Computed values

crystal & space group & system & theory & remark & result \\
\hline
Ru & P63/mmc, hexagonal & interstitial O paired with Si substituting for Ru, supercell of 96 sites, d_pair = 1.67 Å, no host neighbors in common, CN(O–Ru) = 3 & RPBE on rescaled r2SCAN geometries & not checked against measurements & binding energy (positive for attraction) 1.253 eV \\
one O guest atom on free-standing monolayer h-BN with a double vacancy (two neighbouring atoms removed) & - & - & rev-vdW-DF2 on r2SCAN+rVV10 geometries & barely checked against measurements & binding energy E_b at the lowest-energy site (with respect to the isolated atom, positive for binding) 8.91 eV; E_ads(½ O2) at the deepest site -5.85 eV; energy relative to an adatom on the pristine sheet, at its deepest site -6.98 eV \\
Cu & Fm-3m & Co-Cl pair (Co on Cu's site and Cl on Cu's site), 108-site supercell, 4.39 Å apart, on lattice sites 4.37 Å apart, sharing 2 host neighbours & r²SCAN & this method missed its lab check on indium's pairs in Cu and Ag; a lower filling of the d orbitals may be missing & binding energy (positive for attraction) 0.016 eV \\
Mo & Im-3m, cubic & F(off-centre, vacant Mo site)–S(Mo site) pair, 108 atoms in the defect-free supercell & RPBE on rescaled r2SCAN geometries & the same calculation in r2SCAN missed its lab check on indium's pairs in Cu and Ag; may include binding to the vacancy beside F; the two sharing one site, which wasn't tried, may be lower & binding energy of the lowest-energy configuration found (positive = attractive) 1.119 eV \\
one C atom on free-standing graphene with a six-atom hole (one ring) & - & - & HSE06-D3(BJ) on r2SCAN+rVV10 geometries & barely checked against measurements & binding energy E_b at the lowest-energy site (with respect to the isolated atom, positive for binding) 8.10 eV; energy relative to an adatom on the pristine sheet, at its deepest site -7.13 eV \\
system of one Cl atom and an unsupported 1H-WS2 monolayer with one vacant S site in its upper face & - & - & rev-vdW-DF2 on r2SCAN+rVV10 geometries & barely checked against measurements & binding energy E_b at the lowest-energy site (with respect to the isolated atom, positive for binding) 2.86 eV; E_ads(½ Cl2) at the deepest site -1.44 eV; energy relative to an adatom on the pristine sheet, at its deepest site -1.90 eV \\
one Cs adatom on unsupported monolayer 1H-MoS2 with both S sites of one vertical column occupied by O & - & - & HSE06+rVV10 on r2SCAN+rVV10 geometries & the same calculation in r2SCAN+rVV10 missed its lab check & E_b at the lowest-energy site, relative to the free atom (positive = bound) 2.66 eV; transition-state energy for penetration relative to the free atom 8.83 eV; energy at the most stable site relative to an adatom on the pristine sheet -0.49 eV; transition-state energy for passing through the sheet, relative to an adatom on the pristine sheet 11.00 eV \\
Sc single atom on pristine 1H-phase MoTe2 monolayer, free-standing & - & - & HSE06+rVV10 on r2SCAN+rVV10 geometries & the same calculation in r2SCAN+rVV10 missed its lab check; at its deepest site the atom has taken the place of one Mo, which it pushed off & E_b at the lowest-energy site, relative to the free atom (positive = bound) 3.90 eV \\
one Pb atom on free-standing monolayer 1H-MoS2 with Re in place of one Mo & - & - & HSE06+rVV10 on r2SCAN+rVV10 geometries & the same calculation in r2SCAN+rVV10 missed its lab check & E_b at the lowest-energy site, relative to the free atom (positive = bound) 1.13 eV; transition-state energy for penetration relative to the free atom 4.30 eV; energy at the most stable site relative to an adatom on the pristine sheet -0.03 eV; transition-state energy for passing through the sheet, relative to an adatom on the pristine sheet 5.41 eV \\
RuAl & Pm-3m, cubic & interstitial N paired with interstitial O, CsCl structure type, 108 lattice sites, pair separation 3.69 Å, no common host nearest neighbours, N with 2 Al and 4 Ru nearest neighbours, O with 2 Al and 2 Ru & r²SCAN & not checked against measurements; the interaction reaches far, so further shells and periodic images may matter & binding energy (positive for attraction) -0.177 eV \\
Al & Fm-3m & Ru-N pair (Ru on Al's site and interstitial N), 108-site supercell, 4.29 Å apart, sharing 1 host neighbour, N beside 4 Al & PBEsol on rescaled r2SCAN geometries & not checked against measurements; may not be converged with the k-mesh & binding energy (positive for attraction) 0.030 eV \\
single Cd atom on freestanding 1H-WSe2 monolayer with two adjacent Se vacancies in the top Se layer & - & - & r2SCAN+rVV10 & this method missed its lab check & E_b at the lowest-energy site, relative to the free atom (positive = bound) 0.51 eV; transition-state energy for penetration relative to the free atom 3.62 eV; most favourable site energy per Cd atom relative to bulk Cd 0.82 eV; energy of the penetration transition state referenced to bulk Cd 4.94 eV; energy at the most stable site relative to an adatom on the pristine sheet -0.28 eV; transition-state energy for passing through the sheet, relative to an adatom on the pristine sheet 3.84 eV \\
one Se atom on free-standing graphene with a six-atom hole (one ring) whose 6 rim atoms each carry one H & - & - & RPBE-D3(0) on r2SCAN+rVV10 geometries & barely checked against measurements & binding energy E_b at the lowest-energy site (with respect to the isolated atom, positive for binding) 0.94 eV \\
one Sr atom on free-standing monolayer 1H-MoTe2 with one Te vacancy in the upper face & - & - & HSE06+rVV10 on r2SCAN+rVV10 geometries & the same calculation in r2SCAN+rVV10 missed its lab check & E_b at the lowest-energy site, relative to the free atom (positive = bound) 4.29 eV; transition-state energy for penetration relative to the free atom 0.18 eV; energy at the most stable site relative to an adatom on the pristine sheet -2.80 eV; transition-state energy for passing through the sheet, relative to an adatom on the pristine sheet 1.67 eV \\
CuAl2 & I4/mcm, tetragonal & interstitial N paired with Ti substituting for Al, θ-type cell of 96 sites, r = 3.99 Å, zero common host neighbours, 4 Al around N & r²SCAN & not checked against measurements & binding energy (positive for attraction) -0.291 eV \\
atomic H (one atom) on free-standing graphene with a single-ring hexavacancy lined by 6 O atoms in place of its rim carbons & - & - & r2SCAN+rVV10 & barely checked against measurements & binding energy E_b at the lowest-energy site (with respect to the isolated atom, positive for binding) 1.56 eV; E_ads(½ H2) at the deepest site 0.77 eV; energy relative to an adatom on the pristine sheet, at its deepest site -0.71 eV \\